First-principles data

According to r2SCAN+rVV10, KBaP (P-62m) has a magnetic moment per atom of 0.0 Bohr magnetons per atom.
At the r2SCAN+rVV10 level, ThBC (Cmcm) shows a largest principal value of the plasma frequency tensor of 5.04 eV and a plasma frequency anisotropy (ω_p,max − ω_p,min) of 1.84 eV.